Task: estimate the r²SCAN+D3(BJ) result for Sr2Ca4TeSe5 [C2] (remark: doubtful: it includes the strain energy of another functional's geometry).
Answer: excess enthalpy over a mechanical mixture of Immm SrCa2Te3 and Immm SrCa2Se3 13.80 meV per atom